Formula; System; Theory; Zero phonon line (electron capture at charge +2) [eV]; Relaxation energy (electron capture at charge +2) [eV]; Mean phonon energy (electron capture at charge +2) [meV]; Lower bound on the Huang Rhys factor (electron capture at charge +2); Classical barrier to nonradiative capture (electron capture at charge +2) [eV]; Emission peak if radiative (electron capture at charge +2) [eV]
anti-K2NiF4-type Ca4Bi2O; Bi vacancy; r2SCAN+rVV10 with HSE06 band edges; 1.04; 0.32; 25; 12.8; 0.40; 0.72